monoclinic NiMgP₂O₇ (space group C2) was studied in PBEsol (remark: doubtful: two programs disagree under PBEsol), where its calculated HOMO-LUMO energy gap ΔE_HL equals 1.200 eV.

The (010) surface of monoclinic Ag₂Te₂Se (space group C2/m) (8.2 Å film) was studied in PBEsol, where its electronic density of states near the Fermi level (within about 0.2 eV) equals 0.391 states/eV per atom.

monoclinic ReLaNa₂N₄ (space group C2) was studied in PBEsol, where its a-axis length equals 7.605 Å, its b-axis length equals 9.648 Å, its cell parameter along the c axis equals 5.378 Å, its crystal density equals 5.083 g/cm^3, its avg. NN distance r_NN equals 2.054 Å and its avg. distance from Re to its 4 NNs equals 1.832 Å.

The neutral V(F) defect (site 2 of 3) in monoclinic MnMoF₅ (space group C2/c) (28-atom cell) was studied in PBEsol, where its total magnetic moment per cell equals 7.002 μB and its highest spin moment of any atom equals 4.500 μB.